Within r²SCAN, Bi_Ta in TaPd2 (Immm, orthorhombic) (substitution level 1/9) is found to have a density of states N(E) averaged over approximately E_F ± 0.4 eV of 0.580 states/eV per atom.
Within TASK, a sheet of Ta2BSe2 (R-3m, rhombohedral) (layer count 1) is found to have a density of states N(E) averaged over approximately E_F ± 0.2 eV of 0.274 states/eV per atom.
Within HISS, a (110)-oriented surface of K2MnHgCl6 (P-1, triclinic) (14.4 Å slab) (remark: not the ground state; doubtful: it includes the strain energy of another functional's geometry) is found to have a specific surface energy of 0.01 J m⁻².
LaYIrGa (Amm2, orthorhombic) was studied in BLYP (remark: doubtful: it includes the strain energy of another functional's geometry), where its formation energy equals -0.74 eV per atom.
A sheet of SbSe2 (C2/m) (4 layers) was studied in HSE06+D3, where its cleavage energy E_cl equals 0.30 J m⁻².
La4AlIn3O4 (I4mm, tetragonal) was studied in GGA-PBEsol, where its density of states N(E) averaged over approximately E_F ± 0.4 eV equals 0.440 states/eV per atom and its excess enthalpy over a mechanical mixture of P4/nmm LaInO and P4/nmm LaAlO equals 1.791 meV per atom.
A (110) film of NiSe (~9 Å thick, outermost Se replaced by Te) was studied in GGA-PBEsol, where its density of states N(E) averaged over approximately E_F ± 0.2 eV equals 0.906 states/eV per atom.
Within DFT-LDA, the (110) surface of V2In (I4/mmm) (6.7 Å film) is found to have a density of states N(E) averaged over approximately E_F ± 0.2 eV of 1.325 states/eV per atom.
Within rVV10, TaPt3S4Se4 (P3m1, trigonal) is found to have a density of states N(E) averaged over approximately E_F ± 0.4 eV of 0.275 states/eV per atom.
The (10-10) surface of Mg3IrGa3Ge2 (P-62m) (11.8 Å film) was studied in r²SCAN, where its specific surface energy equals 0.79 J m⁻².
Al7GaN4P4 (P1) was studied in LMBJ, where its conduction-band effective mass equals 0.46 m0.
Within r2SCAN+D3(BJ)-ATM, neutral Vac_As (site 5 of 5) in Ga4Al3P2As5 (Cm, monoclinic) (42-atom cell, μ_i = μ_i(pure element)) is found to have a defect formation energy of 4.37 eV.
Within HISS, TiNbMo2Al12 (I4/mmm, tetragonal) is found to have a density of states N(E) averaged over approximately E_F ± 0.4 eV of 0.215 states/eV per atom.
Within r²SCAN, Bi_Ge in ZnGeSn2O6 (R3, rhombohedral) (substitution level 1/4) is found to have a lattice parameter along the a axis of 5.481 Å, a lattice constant c of 14.20 Å, an avg. dopant–NN distance (6 neighbors) of 2.404 Å and a per-atom volume change ΔV/V_0 of 3.064 %.
W_In in InSiTe3 (P-31m, trigonal) (substitution level 1/6) was studied in HSE06+D3(BJ), where its theoretical largest gap near E_F equals 0.715 eV, its theoretical highest occupied to lowest unoccupied eigenvalue gap equals 0.715 eV, its net spin magnetisation per cell equals 3 μB and its maximum local spin moment equals 2.117 μB.
Within WC, H_O (site 3 of 6) in Ca7CuPt2O12 (C2, monoclinic) (substitution level 1/24) is found to have a net spin magnetisation per cell of 1 μB and a maximum local spin moment of 0.475 μB.